DFT results

According to r2SCAN+D3(BJ), ZnSnSe2 (space group R3m) has a directionally averaged hole effective mass (harmonic mean) of 0.412 m_e.
At the DFT-PBEsol level, CuHfSc2 (space group P4/mmm) shows a N(E) within ~0.2 eV of EF of 1.018 states/eV per atom, an average band velocity magnitude at EF of 2.798 10⁵ m/s, a Voigt–Reuss–Hill shear modulus of 43.90 GPa, a Hill Young's modulus EH of 112.7 GPa, an elastic stiffness constant C11 of 153.0 GPa and an elastic stiffness constant C12 of 44.59 GPa.